Simulation summary

compound	symmetry	functional	remark	result
trigonal TiSn<sub>3</sub>C<sub>4</sub>	P3m1, trigonal	LDA	-	hole effective mass m<sub>h</sub>* harmonically averaged over directions 0.461 mₑ
orthorhombic Al<sub>2</sub>Ga<sub>2</sub>SbAs<sub>3</sub>	Pmm2, orthorhombic	PBEsol	-	hole effective mass m<sub>h</sub>* harmonically averaged over directions 0.132 mₑ; VRH shear modulus G 37.40 GPa; Hill Young's modulus E<sub>H</sub> 94.18 GPa; ν<sub>H</sub> 0.259; calculated Vickers hardness (empirical relation) 5.647 GPa
AgGaP2Se4S2	C2	optB88-vdW	doubtful	hole effective mass m<sub>h</sub>* harmonically averaged over directions 0.671 mₑ
orthorhombic GaAlTe<sub>3</sub>	Cmc2<sub>1</sub>, orthorhombic	HSE06+D3(BJ)	-	hole effective mass m<sub>h</sub>* harmonically averaged over directions 0.458 mₑ; VRH shear modulus G 18.61 GPa; Hill Young's modulus E<sub>H</sub> 48.09 GPa; maximum phonon frequency at Γ (simulation cell) 303.5 cm-1; ν<sub>H</sub> 0.292
tetragonal SrMoSe<sub>4</sub>	I4<sub>1</sub>/a, tetragonal	PBEsol	doubtful: the gap is so narrow that the bands may be inverted	hole effective mass m<sub>h</sub>* harmonically averaged over directions 0.818 mₑ
orthorhombic CaPbHf<sub>2</sub>O<sub>6</sub>	Imm2, orthorhombic	MVS	-	hole effective mass m<sub>h</sub>* harmonically averaged over directions 1.468 mₑ
triclinic Te<sub>2</sub>O<sub>2</sub>I<sub>7</sub>Br	P1, triclinic	LDA	doubtful	hole effective mass m<sub>h</sub>* harmonically averaged over directions 0.741 mₑ
rhombohedral Cu<sub>3</sub>TaSe<sub>3</sub>Te	R3m, rhombohedral	r2SCAN	-	hole effective mass m<sub>h</sub>* harmonically averaged over directions 0.546 mₑ
cubic Sr<sub>3</sub>CaSO<sub>3</sub>	Pm-3m, cubic	PBEsol	-	hole effective mass m<sub>h</sub>* harmonically averaged over directions 0.688 mₑ; VRH shear modulus G 50.79 GPa; Hill Young's modulus E<sub>H</sub> 124.6 GPa; C<sub>11</sub> 160.1 GPa; C<sub>12</sub> 33.90 GPa; C<sub>44</sub> 43.92 GPa
rhombohedral ScGaAl<sub>2</sub>N<sub>4</sub>	R3m, rhombohedral	LAK	-	hole effective mass m<sub>h</sub>* harmonically averaged over directions 0.767 mₑ
MnPtH6	R-3	r²SCAN+rVV10	-	hole effective mass m<sub>h</sub>* harmonically averaged over directions 0.458 mₑ; largest atomic spin magnetic moment 4.108 Bohr magnetons
rhombohedral zinc silicon nitride (ZnSiN<sub>2</sub>)	R-3m, rhombohedral	r2SCAN	-	hole effective mass m<sub>h</sub>* harmonically averaged over directions 0.669 mₑ
HfSn2GeO8	Cmm2	MGGAC	-	hole effective mass m<sub>h</sub>* harmonically averaged over directions 1.608 mₑ
rhombohedral KLaO<sub>2</sub>	R3m, rhombohedral	mBJ	doubtful	hole effective mass m<sub>h</sub>* harmonically averaged over directions 3.485 mₑ
Cs2Rb2TeHI	Imm2	PBEsol	-	hole effective mass m<sub>h</sub>* harmonically averaged over directions 1.361 mₑ; VRH shear modulus G 5.73 GPa; Hill Young's modulus E<sub>H</sub> 14.77 GPa; maximum phonon frequency at Γ (simulation cell) 675.3 cm-1; energy relative to the composition-weighted average of Cs<sub>4</sub>TeHI and Rb<sub>4</sub>TeHI in their I4mm forms 5.509 meV atom⁻¹; ν<sub>H</sub> 0.289
monoclinic LaSO<sub>3</sub>Cl	P2<sub>1</sub>/m, monoclinic	r2SCAN	doubtful	hole effective mass m<sub>h</sub>* harmonically averaged over directions 7.147 mₑ